Calculated properties

Crystal, Space group, Functional, Computed minimum vertical gap between the valence and conduction bands [eV], Computed E_gap with SO coupling [eV], Computed Eg^dir (with SOC) [eV]
triclinic Bi₃AsO₇, No. 2, HSE06, 3.55, 3.15, 3.26